Simulation summary

monoclinic Ga2Sr3P4 in C2/c, mercury atom occupying a gallium lattice site, 1 of 8 replaced by HSE06 -> calculated largest gap near E_F 1.613 eV, calculated HOMO-LUMO gap 0.000 eV